First-principles data

Within PET-OMat-S (machine-learned potential), Ga3AlP2Sb2 (P3m1, #156) is found to have a GH of 30.06 GPa, an E_VRH of 76.44 GPa, an elastic constant C11 of 97.01 GPa, an elastic constant C12 of 37.39 GPa, an elastic constant C13 of 27.41 GPa and an elastic constant C33 of 123.9 GPa.